Simulation summary

Compound & Symmetry & Method & Remark & Ratio of bulk modulus to shear modulus & vl [km s⁻¹] & Shear-wave speed cs [km s⁻¹] & Average speed of sound [km s⁻¹] & Debye temperature TD [K] & κph,min [W m-1 K-1] \\
\hline
CNTi6Zn2 & No. 225 & r2SCAN & metallic, and in good metals electrons carry most of the heat & 1.50 & 7.72 & 4.58 & 5.07 & 627 & 1.6 \\
BiIn4Te2 & No. 12 & r2SCAN+rVV10 & metallic, and in good metals electrons carry most of the heat & 3.48 & 2.63 & 1.20 & 1.35 & 126 & 0.27 \\
Ba2LuO4 & No. 139 & r2SCAN & - & 2.08 & 4.78 & 2.59 & 2.89 & 331 & 0.82 \\
HfS2 (hafnium disulfide) & No. 166 & r2SCAN+rVV10 & - & 1.64 & 3.41 & 1.98 & 2.19 & 231 & 0.51 \\
AuGaTi & No. 194 & r2SCAN & metallic, and in good metals electrons carry most of the heat & 2.41 & 4.42 & 2.28 & 2.56 & 300 & 0.77 \\
Pd3RhTi8 & No. 123 & r2SCAN & metallic, and in good metals electrons carry most of the heat & 2.32 & 5.90 & 3.09 & 3.45 & 410 & 1.1 \\
Hf2Ir & Fd-3m & r2SCAN & metallic, and in good metals electrons carry most of the heat & 3.16 & 3.91 & 1.85 & 2.08 & 229 & 0.58 \\
LiZnP3O9 & P212121 & r2SCAN & - & 1.91 & 6.63 & 3.68 & 4.10 & 549 & 1.6 \\
GaH8LiN4 & No. 14 & r2SCAN+rVV10 & - & 1.81 & 4.06 & 2.29 & 2.55 & 374 & 1.2 \\
La2MnAlS6 & P21/c & r2SCAN & - & 2.02 & 5.19 & 2.83 & 3.16 & 341 & 0.79 \\
CuO8P2Ti & No. 11 & r2SCAN & - & 1.07 & 5.00 & 3.23 & 3.54 & 464 & 1.2 \\
Ca3Ag4Al4 & I-43m & r2SCAN & metallic, and in good metals electrons carry most of the heat & 3.56 & 4.38 & 1.98 & 2.23 & 235 & 0.58 \\